| Crystal | Symmetry | Case | Theory | Result |
|---|---|---|---|---|
| Sc4NiTe | Pnma | - | DFT (r2SCAN) | bulk modulus 76 GPa |
| CuZnGaSe3 | I-42d | - | r²SCAN+rVV10 | shear modulus 31 GPa; Young's modulus 82 GPa |
| beta-indium monoselenide | - | - | r²SCAN+rVV10 | magnetic moment 0.00 μB/atom |
| Ti3GaC | Pm-3m | (110) surface | DFT (PBEsol) | work function 2.70 eV |
| Li2MnSi4O10 | P-1 | - | DFT (r2SCAN) | largest atomic moment 4.11 μB; magnetisation 0.00 T; lead of parallel spins over the best other order -6 meV per magnetic atom |
| CuCr2Se4(111) surface | Fd-3m | - | DFT (r2SCAN) | surface energy 0.80 J/m2 |
| LuAsTe | Pnma | - | DFT (r2SCAN) | magnetic moment 0.00 μB/atom |
| Cu3SnS4 | I-42m | - | HSE06+D3 | volume 18.6 Å³/atom |
| Ca3IrZn2 | Pnma | - | DFT (PBEsol) | density 4.96 g/cm³; energy above competing phases 17 meV/atom; states at Fermi level 0.59 per eV per atom |
| PbHfS3 | Pnma | - | hybrid DFT (HSE06) | computed least direct gap 2.03 eV |
| YMgAu | P-62m | - | DFT (r2SCAN) | density 7.58 g/cm³; energy above competing phases -35 meV/atom; cohesive energy 3.82 eV/atom; states at Fermi level 0.70 per eV per atom |
| Ba3Sc2O6 | I4/mmm | - | DFT (r2SCAN) | density 5.38 g/cm³; energy above competing phases -11 meV/atom; cohesive energy 6.16 eV/atom |
| Fe6GaAl5(010) surface | Cmmm | - | DFT (r2SCAN) | surface energy 1.81 J/m2 |
| Os16Ga48O | Fmmm | ISPIN = 1 | DFT (r2SCAN) | density 9.32 g/cm³; cohesive energy 4.44 eV/atom; states at Fermi level 0.248 per eV per atom |
| magnesium orthotellurate(14-50) surface | R-3 | - | DFT (r2SCAN) | surface energy 1.49 J/m2 |
| MoAs2O7 | P21/c | scheme: MBD-FI, parts: layers | HSE06+TS (on r²SCAN+D4's structures) | exfoliation energy in HSE06+TS 21.3 meV/Å² |